First-principles data

* amorphous In-Ga-Zn oxide (In:Ga:Zn = 5:1:6), O atom (neighbours Ga at 1.81 Å (which has 4 O), Zn at 1.89 Å (4 O), Zn at 1.94 Å (4 O)), defect-free, quenched sample 6, 1 eV broadening, energy scale calibrated to ZnO's measured peak: r2SCAN with a full core hole (remark: not checked against measurements; a learned potential made the glass) peak cross-section of the O K-edge absorption (1st of 3 peaks) 0.84 Mb, peak cross-section of the O K-edge absorption (2nd of 3 peaks) 1.08 Mb, peak cross-section of the O K-edge absorption (3rd of 3 peaks) 0.41 Mb
* a-GaZnO (Ga:Zn = 2:1), O atom (neighbours Ga at 1.89 Å (which has 4 O), Ga at 1.92 Å (4 O), Ga at 1.94 Å (4 O); 2.19 Å from the defect) at an O vacancy (charge +2; the missing O was bonded to 3 Ga; nearest metals Ga at 1.7 Å, Ga at 1.9 Å, Ga at 2.5 Å, Ga at 3.3 Å and Zn at 3.3 Å), broadened by 1 eV, energy scale aligned to the experimental peak of ZnO: r2SCAN with half a core hole (remark: not checked against measurements; a learned potential made the glass; includes a lasting rearrangement of the glass) peak cross-section of the O K-edge absorption (1st of 3 peaks) 1.29 Mb, peak cross-section of the O K-edge absorption (2nd of 3 peaks) 0.78 Mb, peak cross-section of the O K-edge absorption (3rd of 3 peaks) 0.57 Mb
* a-InGaZnO (In:Ga:Zn = 2:3:1), O atom (neighbours Ga at 1.83 Å (which has 4 O), In at 2.07 Å (6 O), In at 2.19 Å (5 O)), sample 6, generated by quenching, no defect introduced, smeared by 1 eV, energy axis anchored to the peak position measured for ZnO: LAK with a full core hole on r2SCAN geometries (remark: not checked against measurements; a learned potential made the glass) peak cross-section of the O K-edge absorption (1st of 4 peaks) 1.01 Mb, peak cross-section of the O K-edge absorption (2nd of 4 peaks) 0.68 Mb, peak cross-section of the O K-edge absorption (3rd of 4 peaks) 0.52 Mb, peak cross-section of the O K-edge absorption (4th of 4 peaks) 0.49 Mb
* amorphous In-Ga oxide (In:Ga = 2:1), O atom (neighbours Ga at 1.87 Å (which has 5 O), In at 2.07 Å (6 O), In at 2.07 Å (5 O)), defect-free, quenched sample 8, 1 eV broadening, energy scale calibrated to ZnO's measured peak: r2SCAN with half a core hole (remark: not checked against measurements; a learned potential made the glass) peak cross-section of the O K-edge absorption (1st of 3 peaks) 1.07 Mb, peak cross-section of the O K-edge absorption (2nd of 3 peaks) 0.70 Mb, peak cross-section of the O K-edge absorption (3rd of 3 peaks) 0.53 Mb